First-principles data

According to HLE16, Sr2TeCl2 (space group No. 164) has an average electron effective mass of 0.70 m0.

At the evGW0@r²SCAN level, Ga2Se2Te (space group I41md) (-0.75% biaxial strain in the (001) plane) shows a calculated E_gap of 3.11 eV.